DFT results

With r2SCAN meta-GGA, we obtain for an arsenic substitutional on nitrogen in La4NS3Cl3 [P63mc] (site fraction 1/4) an a-axis length of 9.590 Å, a lattice constant c of 7.107 Å, a ⟨dNN⟩ (dopant site, 4-fold coordination) of 2.699 Å and a ΔV/V (per-atom volumes) of 3.980 %.
With HSEsol, we obtain for the PtGe2(1 1 0) surface [Pnnm] (film thickness 4.2 Å) a WF of 5.2 eV.
With DFT-LDA, we obtain for the RuO2(1 0 0) surface [P42/mnm] (film thickness 8.9 Å) a WF of 6.0 eV. When RuO2 (P42/mnm) is measured, the work function is 4.8 eV.
Calculations on YIrAsO [P4/nmm] with vdW-DF2 yield a density of states N(E) averaged over approximately EF ± 0.4 eV of 0.387 states/eV per atom.
With DFT (PBEsol), we obtain for a rhodium substitutional on titanium in TiAu2 [I4/mmm] (site fraction 1/9) (remark: doubtful) a total spin magnetic moment of the cell of 1.738 μ_B.
With r2SCAN meta-GGA, we obtain for the Sc2NO(1 1 0) surface [C2/c] (film thickness 9.5 Å) a density of states N(E) averaged over approximately EF ± 0.2 eV of 0.314 states/eV per atom.
Calculations on a silver substitutional on copper (site 2 of 5) in Y2Cu7Al [P-4m2] (site fraction 1/28) with DFT (PBEsol) yield a substitution energy of 0.1 eV.
With r2SCAN meta-GGA, we obtain for a potassium substitutional on rubidium (4-fold site) in Rb2PdO2 [Cmc21] (site fraction 1/12) a substitution energy of -0.2 eV.